First-principles data

LiSm2OsO6 in P21/c, (011) surface / r²SCAN (remark: may be polar) / γ_surf: 1.28 J m⁻²